Calculated properties

We ran DFT (LDA) on MgZnSeS (space group P1) (-1.2% biaxial strain parallel to (001)) and found that its strain energy is 1.682 meV atom⁻¹ and its ⟨σ∥⟩ (tension positive) is -1.026 GPa.

When SnGe3 (space group P-4m2) (+3.38% shear strain between [110] and [001]) is calculated with PET-MAD-S 1.6 (machine-learned potential), the strain energy is 3.337 meV atom⁻¹ and the shear stress component is 1.225 GPa.

When gamma-TiAl (space group P4/mmm) (+1.2% shear strain between [001] and [110]) is calculated with PET-OMAD-S (machine-learned potential), the strain energy is 0.776 meV atom⁻¹ and the shear stress component is 1.309 GPa.

We ran SevenNet-0 (machine-learned potential) on TaTiNb₄Si₄ (space group P4/m) (-0.5% biaxial strain parallel to (001)) and found that its strain energy is 0.532 meV atom⁻¹ and its ⟨σ∥⟩ (tension positive) is -1.063 GPa.

We ran PBEsol+D3 on CdI2-type SiS2 (space group P-3m1) (+1.5% uniaxial strain along [11-20]) and found that its strain energy is 2.162 meV atom⁻¹ and its σ_uniaxial (tensile > 0) is 2.843 GPa.

We ran EAM (force field) on Pd3Au (space group I4/mmm) (-2.25% biaxial strain in the (100) plane, other dimensions held) and found that its strain energy is 19.58 meV atom⁻¹ and its ⟨σ∥⟩ (tension positive) is -9.671 GPa.

When YScAu2Ge2 (space group P3m1) (+1.6% biaxial strain in the (0001) plane) is calculated with DFT-HSE06, the strain energy is 7.734 meV atom⁻¹ and the ⟨σ∥⟩ (tension positive) is 3.860 GPa.

When Ag₂CdGeSe₂Te₂ (space group C2) (+1% strain along [010], no Poisson relaxation) is calculated with DFT-r2SCAN, the strain energy is 0.519 meV atom⁻¹ and the σ_uniaxial (tensile > 0) is 0.565 GPa.